We ran r²SCAN on BaMgPd2Zn2 in P-3m1 (+1% biaxial strain in the (11-20) plane, other dimensions held) and found that its lowest optical phonon at the zone centre (negative if imaginary) is 56.76 cm⁻¹.
We ran PET-MAD-S 1.6 (machine-learned potential) on Ta7Pt in I4/mmm (-0.5% uniaxial strain along [100]) and found that its volume is 17.5 Å³/atom.
We ran AM05 on molybdenum diarsenide (MoAs2) in P63/mmc, no. 194 (keeping the CrAs2 lattice) and found that its density of states within about 0.2 eV of the Fermi level is 0.174 states/eV per atom.
When HgPbS2 in P-4m2, no. 115 is calculated with HSE, the lattice constant a is 4.403 Å, the lattice constant c is 6.322 Å, the density is 6.395 g/cm³, the mean distance to the nearest neighbour is 2.653 Å, the shortest distance from S to its first shell of neighbours is 2.590 Å and the longest distance from S to its first shell of neighbours is 2.841 Å.